DFT results

1. Li₁₃Cr₅O₁₈ (P1̄): r2SCAN+U+rVV10 total magnetic moment per atom 0.19 μ_B/atom